DFT results

We ran r2SCAN meta-GGA on monoclinic La-Zn-Sn compound La<sub>3</sub>Zn<sub>4</sub>Sn<sub>4</sub> [C2/m] and found that its real part of the dielectric function at 633 nm is 5.1 and its imaginary part of the dielectric function at 633 nm is 21.
We ran r2SCAN meta-GGA on tetragonal Hf-Co-Ga compound HfCoGa<sub>5</sub> [P4/mmm] and found that its real part of the dielectric function at 633 nm is 1.8 and its imaginary part of the dielectric function at 633 nm is 21.
We ran r2SCAN meta-GGA on orthorhombic strontium palladium silicide Sr<sub>2</sub>Pd<sub>4</sub>Si<sub>3</sub> [Cmce] and found that its real part of the dielectric function at 633 nm is -7.1 and its imaginary part of the dielectric function at 633 nm is 16.
We ran r2SCAN meta-GGA on triclinic Au-Sn compound Au<sub>5</sub>Sn [P-1] and found that its real part of the dielectric function at 633 nm is -18 and its imaginary part of the dielectric function at 633 nm is 13.